Q: What does DFT (LDA) give for Y,Ge-codoped polar orthorhombic (Pca2_1) Hf0.5Zr0.5O2 with Y on 6.25% and Ge on 3.12% of the cation sites and compensating vacancies on 1.56% of the O sites (zero stress, single Zr15Hf14Y2GeO63 SQS cell, homogeneous polarization switching with polar and spacer layers interchanged) (remark: the same calculation in r2SCAN+rVV10 missed its lab check; real films switch at far lower fields)?
A: The intrinsic coercive field from the path's steepest slope (forward) is 9.1 MV/cm and the intrinsic coercive field from the path's steepest slope (backward) is 7.1 MV/cm.

Q: What does DFT (r2SCAN) give for Ba-doped polar orthorhombic ZrO2 (Pca2₁) with Ba on 3.12% of cation sites and charge-compensating vacancies on 1.56% of O sites (film orientation (111), biaxial strain +3%, one Zr31BaO63 SQS, switching path: uniform, polar ↔ spacer layer swap) (remark: the same calculation in r2SCAN+rVV10 missed its lab check; real films switch at far lower fields)?
A: The intrinsic coercive field from the path's steepest slope (forward) is 4.2 MV/cm and the intrinsic coercive field from the path's steepest slope (backward) is 3.7 MV/cm.

Task: estimate the DFT-PBEsol result for Ca-doped polar orthorhombic HfO2 (Pca2₁) with Ca on 3.12% of cation sites and charge-compensating vacancies on 1.56% of O sites (film orientation (111), biaxial strain +2%, one Hf31CaO63 SQS, switching path: uniform, polar ↔ spacer layer swap) (remark: the same calculation in r2SCAN+rVV10 missed its lab check; another path to the same state is lower; real films switch at far lower fields).
Answer: intrinsic coercive field from the path's steepest slope (forward) 14.5 MV/cm and intrinsic coercive field from the path's steepest slope (backward) 13.1 MV/cm

Q: What does DFT (LDA) give for wurtzite Al0.83Sc0.17N containing 8.33 at.% yttrium relative to total cations (zero pressure, single Al36Sc8Y4N48 SQS realization, uniform (no nucleation or domain walls) switching through the layered hexagonal structure) (remark: the same calculation in r2SCAN+rVV10 missed its lab check; real films switch at far lower fields)?
A: The intrinsic coercive field from the path's steepest slope (forward) is 15.8 MV/cm and the intrinsic coercive field from the path's steepest slope (backward) is 15.7 MV/cm.

Q: What does DFT (r2SCAN) give for Al-doped polar orthorhombic HfO2 (Pca2₁) with Al on 6.25% of cation sites and charge-compensating vacancies on 1.56% of O sites (film orientation (111), biaxial strain 0%, one Hf30Al2O63 SQS, switching path: uniform, polar ↔ spacer layer swap) (remark: the same calculation in r2SCAN+rVV10 missed its lab check; another path to the same state is lower; real films switch at far lower fields)?
A: The intrinsic coercive field from the path's steepest slope (forward) is 10.2 MV/cm and the intrinsic coercive field from the path's steepest slope (backward) is 6.8 MV/cm.

Q: What does DFT (r2SCAN) give for polar orthorhombic (Pca21) HfO2 with Sm on 6.25% of the cation sites and compensating vacancies on 1.56% of the O sites (stress-free, one quasi-random Hf30Sm2O63 cell, uniform polarization reversal with the polar and spacer layers swapping roles) (remark: the same calculation in r2SCAN+rVV10 missed its lab check; another path to the same state is lower; real films switch at far lower fields)?
A: The intrinsic coercive field from the path's steepest slope (forward) is 12.9 MV/cm and the intrinsic coercive field from the path's steepest slope (backward) is 10.4 MV/cm.

Task: estimate the DFT-PBEsol result for polar orthorhombic (Pca21) HfO2 with Gd on 6.25% of the cation sites, Sc on 6.25% of the cation sites and compensating vacancies on 3.12% of the O sites (stress-free, one quasi-random Hf28Gd2Sc2O62 cell, uniform polarization reversal through the tetragonal structure) (remark: the same calculation in r2SCAN+rVV10 missed its lab check; real films switch at far lower fields).
Answer: intrinsic coercive field from the path's steepest slope (forward) 10.1 MV/cm and intrinsic coercive field from the path's steepest slope (backward) 7.1 MV/cm

Task: estimate the r²SCAN+rVV10 result for wurtzite GaN with Zn on 8.33% of the cation sites and Nb on 4.17% of the cation sites (stress-free, one quasi-random Ga42Zn4Nb2N48 cell, uniform polarization reversal through the layered hexagonal structure) (remark: this method missed its lab check; real films switch at far lower fields).
Answer: intrinsic coercive field from the path's steepest slope (forward) 33.5 MV/cm and intrinsic coercive field from the path's steepest slope (backward) 34.4 MV/cm